When the Va_Na⁰ defect (site 1 of 2) in monoclinic sodium cadmium tin oxide Na2CdSnO4 (space group P2/m) (32-atom cell) is calculated with HSE06, the calculated largest Eg near the Fermi energy is 2.471 eV, the calculated energy gap between occupied and unoccupied states is 0.039 eV, the total spin magnetic moment of the cell is 1 μ_B and the largest local spin magnetic moment μ_spin is 0.144 μ_B.